Computed values

With RPBE on rescaled rev-vdW-DF2 geometries, we obtain for a ferromagnetic Ni(100) slab with one Br-for-Ni substitution 3.4 Å below the surface (remark: the same calculation in rev-vdW-DF2 missed its lab check on pure metals) a substitutional defect formation energy E_f (Br source: gaseous HBr − ½ H2, Ni sink: ferromagnetic solid Ni) of 3.17 eV and an E_segr from a like site at 5.2 Å depth to this site (negative if exothermic) of 0.00 eV.
Calculations on Au incorporated on the In sublattice (AuIn) in ZnInGaO4 (space group R3m) (ordered model, q = +2, n_def = 1×10²⁰ cm⁻³, without phonon-carrier scattering) with HSE06 (partly with r2SCAN force constants) + T-matrix and Boltzmann transport (remark: the same calculation in r2SCAN missed its lab check on dopants that give free carriers; the defect's scattering is probably a little low; the change in the bonds probably reaches beyond the atoms calculated; the real, disordered material conducts heat much less well) yield a defect contribution to the mean phonon scattering rate at 0.5 THz of 0.037 ns⁻¹, a defect contribution to the mean phonon scattering rate at 1 THz of 0.57 ns⁻¹, a defect contribution to the mean phonon scattering rate at 1.5 THz of 3.2 ns⁻¹ and a defect contribution to the mean phonon scattering rate at 2 THz of 12 ns⁻¹.